Cr-Pd-Ni compound CrPdNi4 in F-43m / PBEsol (remark: not the ground state) / bulk modulus K 188 GPa
Ag2CdSiSe3Te in Cm / PBEsol / bulk modulus K 52 GPa
MnCr2CuN (manganese chromium copper nitride) in P4/mmm / MACE-MPA-0 (machine-learned potential) / bulk modulus K 172 GPa
Sr-Zn-Bi compound SrZn2Bi2 in P-3m1 / HSE06 / bulk modulus K 39 GPa
Zr-Nb-W compound ZrNbW4 in F-43m / PBEsol / bulk modulus K 244 GPa
Ti-Mo compound TiMo7 in Cmmm / PET-OMAD-S (machine-learned potential) / bulk modulus K 238 GPa
Ti4Fe in I4/m / EAM (force field) / bulk modulus K 118 GPa
Ta-Ni-In compound TaNi2In in Fm-3m / PBEsol / bulk modulus K 196 GPa
NbNi2Si2 (niobium nickel silicide) in P4/mbm / PBEsol / bulk modulus K 208 GPa
Cs4BeAs2 (cesium beryllium arsenide) in R-3m / PET-OMat-S+D3(BJ) (machine-learned potential) / bulk modulus K 13 GPa
V2ZnN (vanadium zinc nitride) in P63/mmc / PBEsol / bulk modulus K 184 GPa
Hf-Ta-In compound HfTaIn4 in P4/mmm / MACE-MPA-0 (machine-learned potential) / bulk modulus K 92 GPa
BrF2Ge2I in Cc / rVV10 / bulk modulus K 17 GPa
CuInI4 (copper indium iodide) in I-4 / PBEsol / bulk modulus K 9 GPa
Ba-Pt-Al-Sn compound BaPtAlSn2 in Imm2 / MACE-MPA-0 (machine-learned potential) / bulk modulus K 55 GPa
Ca2SnTe3 (calcium tin telluride) in Immm / PBEsol / bulk modulus K 42 GPa
Sr-Ir-Zn-Cd compound Sr6Ir3ZnCd2 in Cm / r²SCAN / bulk modulus K 24 GPa
KLiSnS2 in C2/m / PET-MAD-S 1.6+D3(BJ) (machine-learned potential) / bulk modulus K 19 GPa
Sr-Pd-Zn compound SrPdZn2 in R3m / PBEsol / bulk modulus K 55 GPa
La2PAs in R-3m / PBEsol / bulk modulus K 75 GPa
Y3AlO in Pm-3m / PBEsol / bulk modulus K 91 GPa
Ti-Pb compound Ti2Pb in P63/mmc / HSE06 / bulk modulus K 119 GPa
ScAlN2 (scandium aluminum nitride) in P4/nmm / r²SCAN / bulk modulus K 226 GPa
Ca4GeS5 in I4 / PBEsol / bulk modulus K 59 GPa
Cd2Mg3ZnSe6 in P1 / r²SCAN / bulk modulus K 52 GPa
Al2As2GaP in Immm / PET-OMat-S (machine-learned potential) / bulk modulus K 80 GPa
GeHfO8Ti2 in P2/m / PBEsol / bulk modulus K 228 GPa
AgCdCuSiTe4 in I-4 / PBEsol / bulk modulus K 52 GPa
NaAlH4 in Cmcm / GAM / bulk modulus K 13 GPa
Ca-Ti-Pt-Al compound CaTiPt2Al in I-4m2 / PET-MAD-S 1.6 (machine-learned potential) / bulk modulus K 105 GPa
K2HgSe (potassium mercury selenide) in Fm-3m / PET-MAD-S 1.6 (machine-learned potential) / bulk modulus K 19 GPa
Ca2Si3 (calcium silicide) in Immm / PBEsol / bulk modulus K 64 GPa